Compound & Symmetry & System & Method & Remark & Result \\
\hline
bare WC(0001), ending in W & - & ordered monolayer of the carboxylic acid C11H5F17O2 (R-COOH → RCOO* + ½ H2, R = 1H,1H,2H,2H-perfluorodecyl), molecular coverage 2.28 nm⁻², 1 per periodic cell & rev-vdW-DF2 & this kind of calculation missed its lab check; a carboxylate has bent over, and binds through its carbon too & film thickness from the topmost atom of the uncoated substrate to the topmost atom of the monolayer, ignoring hydrogen 10.1 Å \\
indium phosphide & - & Fe at the In position (Fe$_{\mathrm{In}}$), charge -1, spin 2, about D2d symmetry, nucleus: In with 4 P at 2.54 to 2.57 Å, 4.13 Å from the atom with the most spin, mean of 8 alike & HSE06 & the isotropic part lacks core polarization & ¹¹⁵In HFC tensor principal value closest to zero 10.4 MHz; intermediate-magnitude principal value of the ¹¹⁵In hyperfine tensor 10.6 MHz; principal ¹¹⁵In hyperfine coupling constant of largest magnitude 12.3 MHz \\
niobium nitride & #187 & Cd at the N position (Cd$_{\mathrm{N}}$), chemical potentials bounded by the elemental phases or spontaneous vacancy formation, competing compounds not considered & optB86b-vdW on r²SCAN geometries & not checked against measurements; a structure wasn't relaxed in its final electronic state & solution energy of Cd under Nb-rich conditions, relative to bulk Cd 9.76 eV; solution energy of Cd under N-rich conditions, relative to bulk Cd 12.43 eV \\
amorphous oxide of In and Zn in the atomic ratio 2:1 & - & H atom (neighbours In at 1.97 Å (which has 5 O), In at 2.07 Å (4 O), In at 2.24 Å (3 O); nearest O at 2.53 and 2.64 Å) at an O vacancy holding one H (charge -1; as H on metal; the missing O was bonded to 3 In; nearest metals In at 1.7 Å, In at 2.3 Å, In at 2.5 Å, In at 3.0 Å and In at 3.0 Å) & r²SCAN & such values missed their lab check, which had only other elements; a learned potential made the glass; the structure isn't a minimum in HSE06; it may ionize in a larger cell; metals trap two of the electrons, and in HSE06 such forms are almost never as stable as charge +1; the sign means little, as η is near 1 & ²H QCC (C_Q) 0.026 MHz; EFG asymmetry parameter η 0.95 \\
diffusion of the N vacancy along the Σ9 (221)[1-10] symmetric tilt grain boundary in rock-salt TiN & - & - & PBEsol & not checked against measurements & defect segregation energy, E$_{seg}$, from the TiN bulk to the boundary (negative for attraction) -0.26 eV \\
monoclinic ZrO2 & P21/c & Os on Zr's site, charge -1, spin 1/2, about C1 symmetry, nucleus: Zr with 7 O at 2.06 to 2.26 Å, 3.19 Å from the atom with the most spin & HSE06 & hardly checked against measurements for such a metal; the isotropic part is numerically unsure by about 3 MHz; the isotropic part lacks core polarization & ⁹¹Zr hyperfine interaction tensor eigenvalue closest to zero -11.4 MHz; ⁹¹Zr principal hyperfine coupling constant of intermediate magnitude -12.4 MHz; largest-magnitude principal value of the ⁹¹Zr hyperfine tensor -13.7 MHz \\
(101) surface of α-cristobalite SiO$_{2}$ with a single-silanol density of 4.9 nm⁻² & - & S atom (in C6H17HfN2S; bonded to H and Hf; accepting an H bond from O) of the adsorbed product of the step O-Hf(NEtMe)3* + H2S → O-Hf(NEtMe)2(SH)* + HNEtMe (earlier: Hf(NEtMe)4 binds at O-H and loses NEtMe as HNEtMe), coverage = 0.61/nm2 & r²SCAN on r²SCAN+rVV10 geometries & the product may have lower forms & Bader charge on S in the ground state -0.55 e; Bader charge on S in the core-hole state, including the charge of the hole -0.30 e; adsorbate Bader electron gain in the core-hole state (overstates charge transfer) 0.14 \\
amorphous 1:3:2 indium-gallium-zinc oxide & - & O atom (bonded to 2 Ga and 2 Zn; 2.78 Å from the defect) at interstitial H (charge +1; as a hydroxyl; nearest metals Zn at 2.3 Å, Ga at 2.3 Å, Zn at 2.8 Å, Ga at 2.9 Å and Ga at 3.0 Å) & r²SCAN & such values missed their lab check; a learned potential made the glass; includes a lasting rearrangement of the glass & nuclear quadrupole coupling constant C_Q of ¹⁷O -2.07 MHz; EFG asymmetry parameter η 0.54 \\